compound & case & functional & remark & log10(equilibrium coverage) of the molecularly adsorbed species at 250 °C, as a fraction of sites and with reactions neglected \\
\hline
amorphous SiO2 with 4.1 OH per nm² & trimethylgallium adsorbed on a full inhibitor layer of (dimethylamino)trimethylsilane (bound by SiMe3(NMe2) + H* → SiC3H9* + C2H7N; 2.8 per nm²), less one molecule per cell,, 1.45 nm² cell, gas at 10 Pa & transition-state theory on HSE06-D3(BJ)//r²SCAN+rVV10 & not checked against measurements; one patch of a glass that a learned potential made; the slab has a lower form; with estimated vibrations & -9.0 \\
bare Ru(0001) surface & tricarbonyl(trimethylenemethane)ruthenium adsorbed on a full inhibitor layer of 1,3-diisopropylimidazol-2-ylidene (bound by IiPr → C9H15N2* + ½ H2; 1.9 per nm²), less one molecule per cell,, supercell area 1.57 nm², p$_{gas}$ = 10 Pa & transition-state theory on r²SCAN+rVV10 & not checked against measurements; with estimated vibrations & 0.0 \\